Within PBEsol (partly with r2SCAN force constants) + T-matrix and Boltzmann transport, the Al_C defect in zinc-blende SiC (charge state +1, 2 unpaired electrons, free-carrier scattering neglected) (remark: the same calculation in r2SCAN missed its lab check on dopants that give free carriers; the defect's scattering is probably a little low; leaves out scattering by the defect's spin or reorientation; may not be converged in the phonon mesh; rough, as its electronic state depends on the k-points; sensitive to a small gap between the defect's levels) is found to have a lattice heat conductivity for 1 × 10¹⁷ defects per cubic centimetre at 300 K of 478 W/m·K, a phononic thermal conductivity at 300 K with 1 × 10¹⁸ defects per cubic centimeter of 447 W/m·K, a κ_ph (T = 300 K, n_def = 1 × 10¹⁹ cm⁻³) of 332 W/m·K and a lattice thermal conductivity at 300 K for a defect concentration of 1 × 10²⁰ cm⁻³ of 169 W/m·K.